{"compound": "BaZn4O5", "space_group": "Pca21", "method": "r²SCAN", "crystal density [g/cc]": 5.88, "decomposition energy (negative if stable) [meV per atom]": 64, "E_coh [eV per atom]": 4.04}
{"compound": "PdTaBO6", "space_group": "P21/c", "method": "r²SCAN", "E_f [eV per atom]": -2.00}
{"compound": "Ni3HfO5 (nickel hafnium oxide)", "space_group": "#7", "method": "r2SCAN+U", "largest site-resolved magnetic moment [μ_B]": 1.66, "magnetization [T]": 0.00, "E(lowest non-FM order) − E(FM) [meV per magnetic atom]": -91}
{"compound": "Ba3H5 (barium hydride)", "space_group": "#193", "system": "no spin", "method": "r²SCAN", "crystal density [g/cc]": 4.39, "E_coh [eV per atom]": 2.78, "DOS(EF) [per eV per atom]": 0.215}
{"compound": "SrScO (strontium scandium oxide)", "space_group": "#63", "method": "r²SCAN", "E_f [eV per atom]": -1.90}
{"compound": "Zn3O (zinc oxide)", "space_group": "#63", "method": "r²SCAN", "volume [Å3/atom]": 15.0}
{"compound": "LiBa3Sc2GaAs2O5", "space_group": "#119", "system": "light: sun, lifetime: 1, gap: HSE06, bands: semilocal", "method": "a photovoltaic cell's simulation (drift-diffusion, with HSE06's gap and AMSET on r2SCAN's bands)", "solar-to-electric conversion efficiency [%]": 15.9, "Voc (solar illumination) [V]": 0.74, "Jsc/Pin under sunlight [mA/W]": 282, "FF (solar illumination) [%]": 76}
{"compound": "Be2SnF8 (beryllium tin fluoride)", "space_group": "#55", "method": "r²SCAN", "crystal density [g/cc]": 3.53, "decomposition energy (negative if stable) [meV per atom]": 2, "E_coh [eV per atom]": 4.73}